DFT results

With r2SCAN, we obtain for Be3 Co1 (space group Fm-3m) an elastic shear modulus of 93 GPa and a Young's modulus E of 232 GPa. With HSE06, we obtain for Mn1 O6 Sb1 Sr2 (space group I4/mmm) a calculated E_g^dir of 1.99 eV. With r²SCAN+rVV10, we obtain for Ca3N (space group P63/mcm) a ρ of 1.91 g/cc, an energy relative to the most stable decomposition products of 28 meV/atom, an energy of cohesion of 3.53 eV per atom and a density of states at the Fermi energy of 0.46 per eV per atom. With r²SCAN with independent particles and HSE06's gap, at long wavelengths, we obtain for Na3 Sc1 Se5 Zr1 (space group Cm) (gap: HSE06, wavelength: 589, thickness: 500) an independent-particle refractive index in the long-wavelength limit of 2.63 and a long-wavelength birefringence in the independent-particle approximation of 0.270. Calculations on Al3 Cr1 O6 (space group R3) with r2SCAN (remark: the magnetic order is undecided) yield a net spin moment of 0.30 μ_B/atom. With HSE06, we obtain for Al1 F4 O2 Sb1 (space group P2_1/c) a calculated energy band gap of 4.28 eV. Calculations on B4 Fe2 Mn10 Nb3 (space group Immm) with r2SCAN yield an E_form of -0.28 eV per atom. With HSE06, we obtain for Al1 O6 Y3 (space group Cmc2_1) (remark: without LO-TO splitting) a highest Γ-point phonon frequency of 760 cm^-1.